First-principles data

ZnPdPt2O6 in Cmmm | HSE06 | calculated energy gap 2.2 eV
Ru2TaIn in P4/mmm | r2SCAN | average Bader volume of Ru 17.9 Å³ | average Bader volume of Ta 13.5 Å³ | average Bader volume of In 14.3 Å³
Ga6AlSn in P4/mmm | r2SCAN | ε′(633 nm) -59 | imaginary part of the dielectric function at 633 nm 25
C10H6AgNO2 in C2/c | r2SCAN+rVV10 | C44 8.1 GPa | C55 17.7 GPa | C66 14.5 GPa | C15 -20.7 GPa | C25 -5.3 GPa | C35 -9.5 GPa
Pr3Co4Sn13 in Pm-3n | r2SCAN | 5d-projected local density of states at the Fermi level per eV per praseodymium atom 0.40 | 3d-projected local density of states at the Fermi level per eV per cobalt atom 0.48 | 5s-projected local density of states at the Fermi level per eV per tin atom 0.042 | 5p-projected local density of states at the Fermi level per eV per tin atom 0.24
CaPt2In7 in I4/mmm | r2SCAN | reflectance at 450 nm 68 % | reflectance at 550 nm 65 % | reflectance at 633 nm 65 % | reflectance at 650 nm 66 %
CsRb3Te2 in P-4m2 | r2SCAN+rVV10 | ab-plane hole mass 5.7 m_e | mh* (∥ c) 2.5 m_e
Sc3NiZn2 in P4/mmm | r2SCAN | imaginary part of the interband dielectric function at 3 eV 11 | imaginary part of the interband dielectric function at 5 eV 8.0
HfZnAl in Imma | r2SCAN | calculated energy gap 0.0 eV
RbAuThS3 in Cmcm | r2SCAN+rVV10 shifted to the HSE06 gap | long-wavelength index of refraction 2.39 | optical permittivity ε_opt 5.70 | index of refraction at 589 nm 2.53 | static electronic birefringence 0.227 | Δn(589 nm) 0.272 | V-number 13
La2Ni3Zn2 in C2/m | r2SCAN | lanthanum electric field gradient (Vzz) -2.79 ×10²¹ V/m² | EFG asymmetry parameter η at the La site 0.47 | magnitude of the La quadrupole coupling constant 13.9 MHz | highest NQR transition frequency for La 2.91 MHz | zinc electric field gradient (Vzz) 10.3 ×10²¹ V/m² | EFG asymmetry parameter η at the Zn site 0.66
Sc2IrZn in Fm-3m | r2SCAN (remark: metallic, and in good metals electrons carry most of the heat) | electronic thermal conductivity from the Wiedemann–Franz law at 300 K 42 W m⁻¹ K⁻¹ | K/G 2.54 | longitudinal wave velocity 4.84 km/s | transverse wave speed cT 2.46 km/s | Debye-averaged speed of sound 2.75 km/s | Debye temperature 317 K | κL,min 0.81 W m⁻¹ K⁻¹
Nb3Al2N in P4132 | r2SCAN | shortest Nb–N bond length 2.20 Å | dNN(Al–Al) 2.60 Å
LaNi2P4 in I4/mmm | r2SCAN | bulk modulus B0 127 GPa
Cu3NbSeS3 in R3m | HSE06 | calculated energy gap 2.5 eV
Ta2Mn in Cmcm | r2SCAN | formation energy 0.0 eV/atom
BaNi4O8 in R-3m | r2SCAN+U | ΔE to next VB (same spin) 0.12 eV
Cr2CoP3 in Pm | r2SCAN | density of states at the Fermi energy 0.44 per eV per atom
CaVGe3 in P63/mmc | r2SCAN | plasma energy ħω_p 2.11 eV | √⟨v_F²⟩ 2.93 ×10⁵ m/s | product of resistivity and mean free path 34.9 ×10⁻¹⁶ Ω m²
Fe2MoAl in Fm-3m | r2SCAN | plasma energy ħω_p 4.21 eV | √⟨v_F²⟩ 4.11 ×10⁵ m/s | product of resistivity and mean free path 12.7 ×10⁻¹⁶ Ω m²
MoPt12Al3 in P4/mmm | r2SCAN | plasma energy ħω_p 3.03 eV | √⟨v_F²⟩ 3.12 ×10⁵ m/s | product of resistivity and mean free path 18.5 ×10⁻¹⁶ Ω m² | lowest free-carrier plasma energy 2.14 eV | largest intraband plasma frequency 3.39 eV | product of bulk resistivity and mean free path (ρ0λ) along the optimal axis 15.1 ×10⁻¹⁶ Ω m²
MgSn3 in P63/mmc, 119Sn Mössbauer spectrum | r2SCAN | Sn isomer shift δ (vs. CaSnO3 or SnO2) 2.76 mm/s | quadrupolar splitting for Sn 0.30 mm/s | tin electric field gradient (Vzz) -3.57 ×10²¹ V/m² | EFG asymmetry parameter η at the Sn site 0.29
CsTi(SO4)2 in P-1 | r2SCAN+U | oxygen 2p occupation number per atom 4.9 | occupied O 2p band center relative to the valence band maximum -5.02 eV
CrPd4Pt3 in Immm | r2SCAN (remark: metallic, and in good metals electrons carry most of the heat) | K/G 3.15 | longitudinal wave velocity 4.46 km/s | transverse wave speed cT 2.11 km/s | Debye-averaged speed of sound 2.37 km/s | Debye temperature 287 K | κL,min 0.80 W m⁻¹ K⁻¹